Task: estimate the PBE result for CrVSe2Te2 [P-6m2].
Answer: magnetic moment 0.36 Bohr magnetons per atom

Q: What does HSE06 give for manganese dichloride (MnCl2) [C2/m] (-3.6% biaxial strain in the (001) plane, other dimensions held)?
A: The magnetic moment is 0.00 Bohr magnetons per atom.

Task: estimate the LDA result for Fe2Pt3PdNi2 [Pmm2] (-0.8% uniaxial strain along [001]).
Answer: magnetic moment 1.12 Bohr magnetons per atom

Q: What does LDA give for iron (Fe) [Fm-3m] (remark: doubtful)?
A: The magnetic moment is 0.02 Bohr magnetons per atom.
In experiments on Fe (Im-3m), the saturation moment per atom is 2.216 μB (near 0 K).